Simulation summary

Nb7TaLi8O24 [#146]
functional: HSE06 hybrid DFT
theoretical band gap with spin-orbit coupling: 4.99 eV

AuNiLa [#12]
functional: r2SCAN meta-GGA
theoretical band gap with spin-orbit coupling: 0.00 eV

Pt2RuCr [#123]
functional: r2SCAN meta-GGA
theoretical band gap with spin-orbit coupling: 0.00 eV

WSe2 [C2/m]
functional: HSE06 hybrid DFT
theoretical band gap with spin-orbit coupling: 0.12 eV
lab value: WSe2 (P63/mmc): band gap 1.16 eV (single crystal, indirect, photocurrent spectroscopy)

Li3Pa3Se8 [R-3m]
functional: r2SCAN+rVV10
theoretical band gap with spin-orbit coupling: 0.00 eV

Ba6SbSe4 [Cmcm]
functional: r2SCAN+rVV10
theoretical band gap with spin-orbit coupling: 0.00 eV

InAuAg6 [#187]
functional: r2SCAN meta-GGA
theoretical band gap with spin-orbit coupling: 0.00 eV

Pb2AsI [#166]
functional: HSE06 hybrid DFT
theoretical band gap with spin-orbit coupling: 0.00 eV

TiTaTe4 [P2/m]
functional: r2SCAN+rVV10
theoretical band gap with spin-orbit coupling: 0.00 eV

IrTaSi [#62]
functional: HSE06 hybrid DFT
theoretical band gap with spin-orbit coupling: 0.00 eV

In4AuTi5 [#123]
functional: r2SCAN meta-GGA
theoretical band gap with spin-orbit coupling: 0.00 eV

Sn3PtSr2 [#8]
functional: r2SCAN meta-GGA
theoretical band gap with spin-orbit coupling: 0.00 eV

LaYIr2Al [Imm2]
functional: r2SCAN meta-GGA
theoretical band gap with spin-orbit coupling: 0.00 eV

PaCeN2Se [#107]
functional: r2SCAN meta-GGA
theoretical band gap with spin-orbit coupling: 0.00 eV

Bi3Ba4LiO12 [#229]
functional: HSE06 hybrid DFT
theoretical band gap with spin-orbit coupling: 1.94 eV

Ti3PtSe6 [#148]
functional: HSE06 hybrid DFT
theoretical band gap with spin-orbit coupling: 0.00 eV

Tl9Rb5 [#189]
functional: r2SCAN meta-GGA
theoretical band gap with spin-orbit coupling: 0.00 eV

Al2Ga3Hf3 [#63]
functional: r2SCAN meta-GGA
theoretical band gap with spin-orbit coupling: 0.00 eV

Bi2RhMg [#164]
functional: r2SCAN meta-GGA
theoretical band gap with spin-orbit coupling: 0.00 eV

Zn2AgPt2 [#127]
functional: r2SCAN meta-GGA
theoretical band gap with spin-orbit coupling: 0.00 eV

IrCuZn2 [P4/mmm]
functional: r2SCAN meta-GGA
theoretical band gap with spin-orbit coupling: 0.00 eV

GaZn3Hf2 [#69]
functional: r2SCAN meta-GGA
theoretical band gap with spin-orbit coupling: 0.00 eV

SnAgTeSe4 [#74]
functional: HSE06 hybrid DFT
theoretical band gap with spin-orbit coupling: 0.00 eV

MnTa5 [#123]
functional: r2SCAN meta-GGA
theoretical band gap with spin-orbit coupling: 0.00 eV

W14TaTi [#65]
functional: r2SCAN meta-GGA
theoretical band gap with spin-orbit coupling: 0.00 eV

Ti4TaMn [C2/m]
functional: r2SCAN meta-GGA
theoretical band gap with spin-orbit coupling: 0.00 eV

PdTiHf [#123]
functional: r2SCAN meta-GGA
theoretical band gap with spin-orbit coupling: 0.00 eV

Zr8Te2S [#12]
functional: r2SCAN meta-GGA
theoretical band gap with spin-orbit coupling: 0.00 eV

Co6TaTi5 [#71]
functional: r2SCAN meta-GGA
theoretical band gap with spin-orbit coupling: 0.00 eV

NpLa3Ba2N6 [#12]
functional: r2SCAN meta-GGA
theoretical band gap with spin-orbit coupling: 0.00 eV

MgPtAg2 [P4/mmm]
functional: r2SCAN meta-GGA
theoretical band gap with spin-orbit coupling: 0.00 eV

SnRh2Sc3 [#123]
functional: r2SCAN meta-GGA
theoretical band gap with spin-orbit coupling: 0.00 eV